{"compound": "tetragonal intermetallic NiPtCuAl5", "space_group": "P4mm", "method": "PET-OMat-S (machine-learned potential)", "arithmetic mean of the Voigt and Reuss shear moduli [GPa]": 28.01, "Hill-averaged Young's modulus [GPa]": 77.80, "c11 [GPa]": 138.6, "c12 [GPa]": 100.1, "c13 [GPa]": 105.3, "c33 [GPa]": 153.9}
{"compound": "monoclinic intermetallic NbVIr10", "space_group": "C2/m", "method": "PET-MAD-S 1.6 (machine-learned potential)", "arithmetic mean of the Voigt and Reuss shear moduli [GPa]": 194.2, "Hill-averaged Young's modulus [GPa]": 472.1, "polycrystalline Poisson's ratio ν (Hill average)": 0.216, "longitudinal sound speed in the polycrystalline material [km s⁻¹]": 5.187, "S-wave velocity of the polycrystalline material [km s⁻¹]": 3.123, "θ_D from the mean sound velocity [K]": 423.0}
{"compound": "Ba5Mg", "space_group": "P4/mmm", "method": "PET-OMat-S (machine-learned potential)", "arithmetic mean of the Voigt and Reuss shear moduli [GPa]": 5.93, "Hill-averaged Young's modulus [GPa]": 14.70, "relative total energy (C2/m phase taken as zero) [meV/atom]": -14.90, "polycrystalline Poisson's ratio ν (Hill average)": 0.239, "longitudinal sound speed in the polycrystalline material [km s⁻¹]": 2.248, "S-wave velocity of the polycrystalline material [km s⁻¹]": 1.317}
{"compound": "cubic intermetallic Ir7Hg", "space_group": "Fm-3m", "method": "DFT (PBEsol)", "arithmetic mean of the Voigt and Reuss shear moduli [GPa]": 164.4, "Hill-averaged Young's modulus [GPa]": 424.4, "c11 [GPa]": 499.1, "c12 [GPa]": 257.2, "c44 [GPa]": 201.9, "polycrystalline Poisson's ratio ν (Hill average)": 0.291}